Computed values

Formula & Space group & Case & Functional & Remark & ¹¹B Fermi contact term A$_{iso}$ [MHz] & Dipolar hyperfine coupling T of ¹¹B (A∥ = a$_{iso}$ + 2T) [MHz] & ¹¹B quadrupolar coupling constant C$_{Q}$ [MHz] & Voronoi atomic spin population ρ [electrons] \\
\hline
h-BN & P6$_{3}$/mmc & complex of a substitutional aluminum impurity at the boron site and a nitrogen-on-boron antisite defect, at the measured lattice, charge +1, spin 1/2, about C1 symmetry, nucleus: B with 3 N at 1.43 to 1.47 Å, 2.48 Å from the atom with the most spin & DD-PBE0 on HSE06 geometries & - & -2.80 & -0.71 & 3.48 & 0.011 \\
AlN & - & complex of a substitutional boron impurity at the aluminum site and a substitutional germanium impurity at the aluminum site, charge 0, spin 1/2, about C1 symmetry, nucleus: B with 4 N at 1.58 to 1.69 Å, part of the defect, 3.14 Å from the atom with the most spin & DD-PBE0 on HSE06 geometries & this charge is never the stable one & 24.1 & 2.76 & -0.44 & 0.022 \\